[DFT-LDA] Ti, (10-10) film, about 13 Å thick, with Nb for the outermost Ti: work function = 4.32 eV
[LAK] IrSi in P213, neutral Si vacancy, 32-atom cell, Ir-rich (remark: doubtful: it includes the strain energy of another functional's geometry): defect formation energy = 0.66 eV
[DFT (PBEsol)] tetragonal AlMn₂Zn (110) surface in P4/mmm, t_film = 5.8 Å: surface energy = 2.04 J/m2
[HSEsol] Al3InAsSb3 in R3m: calculated smallest direct gap = 1.346 eV